The reaction NH2* + H* → NH* + H2(g) (elimination from an adsorbed fragment; the group's H leaves with the other site's H) at two neighbouring top atoms (Ga-NH2 and Ga-H) on otherwise H-covered GaN(0001) (H on three top atoms in four, 1.05 nm² cell) was studied in r2SCAN+rVV10 (remark: the surface rearranged as it relaxed), where its Bader charge of the reacting Ga atom at the transition state equals 1.68 e and its Bader charge of the reacting N atom at the transition state equals -1.41 e.
The reaction Al(CH3)3(g) → Al(CH3)2* + CH3* (dissociative adsorption; Al(CH3)2 goes to the Ga atom and CH3 to the As atom) at two top atoms that surface each other across a trough (bare Ga and bare As) on GaAs(110) surface without adsorbates (1.35 nm² cell) was studied in r2SCAN+rVV10, where its Bader charge of the reacting Ga atom at the transition state equals 0.13 e, its Bader charge of the reacting As atom at the transition state equals -0.51 e, its Bader charge of the reacting Al atom at the transition state equals 2.16 e and its Bader charge of the reacting C atom at the transition state equals -0.22 e.